ReO3-type iron(III) fluoride (space group Pm-3m) was studied in spin-polarised G0W0@HSE06 (with PBE+U's spin-orbit coupling added), where its exchange splitting of the conduction band minimum from G0W0 on top of HSE06 including spin-orbit coupling equals 0.00 eV, its QP band gap Eg (G0W0/HSE06, with SOC) equals 8.31 eV and its E(lowest empty d) − E_CBM (G₀W₀/HSE06 + SOC) equals 0.00 eV.

Within spin-polarised G0W0@HSE06 (with PBE+U's spin-orbit coupling added), Mn3PdO8 (space group R-3m) is found to have an exchange splitting of the conduction band minimum from G0W0 on top of HSE06 including spin-orbit coupling of 0.08 eV, a QP band gap Eg (G0W0/HSE06, with SOC) of 3.44 eV and an E(lowest empty d) − E_CBM (G₀W₀/HSE06 + SOC) of 0.00 eV.